DFT results

| Formula | Symmetry | Case | measured | Theory | Remark | Result |
|---|---|---|---|---|---|---|
| monoclinic GeSiCSn | Cm, no. 8 | - | - | GGA-PBE | - | DOS near E_F (about ±0.2 eV) 0.284 states/eV per atom |
| orthorhombic ZrMoGeSi₃ | Amm2, no. 38 | -2.25% uniaxial deformation along [100] | - | DFT-LDA | - | DOS near E_F (about ±0.2 eV) 0.395 states/eV per atom |
| orthorhombic Hf₃SiO₄ | Imm2, no. 44 | - | - | DFT-LDA | - | DOS near E_F (about ±0.2 eV) 0.366 states/eV per atom |
| orthorhombic ordered Ta₀.₅Nb₀.₅N | Pmma, no. 51 | - | - | GGA-PBEsol | - | DOS near E_F (about ±0.2 eV) 0.187 states/eV per atom; shear modulus (VRH average) 221.8 GPa; VRH-averaged elastic modulus E 550.2 GPa; Poisson's ratio (Hill) 0.240; longitudinal sound speed in the polycrystalline material 7.351 km/s; polycrystalline shear wave velocity 4.297 km/s |
| hexagonal ordered MnSe₀.₅Te₀.₅ | P6̄m2, no. 187 | biaxial ε_∥ = -1.6%, (0001) plane | - | GGA-PBE | doubtful | DOS near E_F (about ±0.2 eV) 0.115 states/eV per atom |
| rhombohedral ZrMoMn₂Ru₄ | R3̄m, no. 166 | biaxially strained by +1.5% in the (0001) plane, cell otherwise fixed | - | DFT-LDA | - | DOS near E_F (about ±0.2 eV) 0.774 states/eV per atom; spin polarization ratio near the Fermi energy 56.31 %; largest local magnetic moment (spin contribution) 3.262 μB |
| copper | - | - | shear modulus = 46 GPa (99.90% pure), Young's modulus = 129.8 GPa (fcc), C11 = 169 GPa (cubic, single crystal, 298 K, adiabatic), C12 = 122.5 GPa (fcc) | GGA-PBEsol | - | DOS near E_F (about ±0.2 eV) 0.296 states/eV per atom; mean magnitude of the group velocity on the Fermi surface 10.99 10⁵ m/s; shear modulus (VRH average) 58.83 GPa; VRH-averaged elastic modulus E 157.8 GPa; elastic stiffness coefficient c11 205.6 GPa; elastic stiffness coefficient c12 145.6 GPa |
| δ′-niobium nitride | P6₃/mmc, no. 194 | - | - | SCAN | - | DOS near E_F (about ±0.2 eV) 0.184 states/eV per atom |